A neutral Co vacancy in Fe2CoPt5Ni2 (P2/m) (40-atom cell) was studied in r²SCAN, where its density of electronic states g(E) within roughly 0.4 eV on either side of the Fermi level equals 0.738 states/eV per atom, its spin polarization ratio near the Fermi energy equals -56.13 %, its net μ_spin per cell equals 47.42 μ_B and its largest on-site spin moment equals 3.404 μ_B.
Within PBEsol, a neutral cobalt antisite on the silicon site in CaCo2SiP (#107) (25-atom cell) is found to have a density of electronic states g(E) within roughly 0.4 eV on either side of the Fermi level of 0.679 states/eV per atom.
Tin replacing phosphorus in MgIn2P2 (#194) (1 in 16) was studied in HSE06, where its density of electronic states g(E) within roughly 0.4 eV on either side of the Fermi level equals 0.095 states/eV per atom.
Bismuth replacing antimony in PdSbF6 (#225) (1 in 4) was studied in r²SCAN, where its density of electronic states g(E) within roughly 0.4 eV on either side of the Fermi level equals 0.399 states/eV per atom.
Within HSEsol, Ti3SnC (#63) is found to have a density of electronic states g(E) within roughly 0.4 eV on either side of the Fermi level of 0.474 states/eV per atom.
Within LAK, sulfur replacing nitrogen (site 2 of 2) in TaNbN (#8) (11.1% S) is found to have a density of electronic states g(E) within roughly 0.4 eV on either side of the Fermi level of 0.452 states/eV per atom.
Within rev-vdW-DF2, a neutral S interstitial in Ba3Nb2S7 (I4/mmm) (24-atom cell) is found to have a density of electronic states g(E) within roughly 0.4 eV on either side of the Fermi level of 0.273 states/eV per atom.
Within rVV10, a neutral niobium vacancy (site 1 of 2) in TaNb2WSe8 (#25) (48-atom cell) (remark: doubtful: this method may have relaxed the cell to another structure than the given one) is found to have a density of electronic states g(E) within roughly 0.4 eV on either side of the Fermi level of 0.581 states/eV per atom.
Within PBEsol, Sn3Si11 (#119) is found to have a density of electronic states g(E) within roughly 0.4 eV on either side of the Fermi level of 0.071 states/eV per atom.
Within PBEsol, YPt5Ga2 (#69) is found to have a density of electronic states g(E) within roughly 0.4 eV on either side of the Fermi level of 0.253 states/eV per atom.
Within HSE06, a neutral copper vacancy in PdCu2 (#139) (27-atom cell) is found to have a density of electronic states g(E) within roughly 0.4 eV on either side of the Fermi level of 0.192 states/eV per atom.
V2TiMoS8 (#25) was studied in r²SCAN, where its density of electronic states g(E) within roughly 0.4 eV on either side of the Fermi level equals 0.378 states/eV per atom, its spin polarization ratio near the Fermi energy equals 22.11 % and its largest on-site spin moment equals 0.886 μ_B.
Fe2Ni10AsP (#139) was studied in WC, where its density of electronic states g(E) within roughly 0.4 eV on either side of the Fermi level equals 0.633 states/eV per atom, its spin polarization ratio near the Fermi energy equals -34.85 % and its largest on-site spin moment equals 3.054 μ_B.
Within r²SCAN, Sr2Zn4AlSn3 (#21) is found to have a density of electronic states g(E) within roughly 0.4 eV on either side of the Fermi level of 0.223 states/eV per atom.
Phosphorus replacing selenium (next to 2 Ca and 4 La) in CaLa3Se4 (#65) (1 in 16) was studied in LDA, where its density of electronic states g(E) within roughly 0.4 eV on either side of the Fermi level equals 0.435 states/eV per atom.
A neutral niobium vacancy in NbAu2Zn3 (#123) (24-atom cell) was studied in r2SCAN-L, where its density of electronic states g(E) within roughly 0.4 eV on either side of the Fermi level equals 0.465 states/eV per atom.
Zinc replacing indium in Sc4InC2S (#187) (1 in 4) was studied in HISS, where its density of electronic states g(E) within roughly 0.4 eV on either side of the Fermi level equals 0.172 states/eV per atom.
Within r²SCAN, LaPt3Al2 (P6/mmm) is found to have a density of electronic states g(E) within roughly 0.4 eV on either side of the Fermi level of 0.344 states/eV per atom.
Within HSEsol, ScNiSn (#189) is found to have a density of electronic states g(E) within roughly 0.4 eV on either side of the Fermi level of 0.279 states/eV per atom.
Within vdW-DF-cx, nitrogen replacing carbon (site 5 of 5) in WTi2Si2C5 (#160) (20% N) is found to have a density of electronic states g(E) within roughly 0.4 eV on either side of the Fermi level of 0.254 states/eV per atom.
V4MoRh5 (#123) was studied in HSE06, where its density of electronic states g(E) within roughly 0.4 eV on either side of the Fermi level equals 0.746 states/eV per atom.
Within HSE06, BaCaZn (#123) is found to have a density of electronic states g(E) within roughly 0.4 eV on either side of the Fermi level of 0.741 states/eV per atom, a modulus of rigidity (Hill average) of 12.13 GPa, a VRH Young's modulus of 29.57 GPa, an elastic stiffness constant C11 of 37.63 GPa, an elastic stiffness constant C12 of 7.09 GPa and an elastic stiffness constant C13 of 10.56 GPa.
A neutral rhodium antisite on the cobalt site in TiRhCoZn (#216) (32-atom cell) was studied in PBEsol, where its density of electronic states g(E) within roughly 0.4 eV on either side of the Fermi level equals 0.311 states/eV per atom.
Ruthenium replacing titanium in TiBiAl2O6 (#146) (1 in 4) was studied in HSE06, where its density of electronic states g(E) within roughly 0.4 eV on either side of the Fermi level equals 0.138 states/eV per atom, its spin polarization ratio near the Fermi energy equals 72.63 %, its net μ_spin per cell equals 2 μ_B and its largest on-site spin moment equals 0.539 μ_B.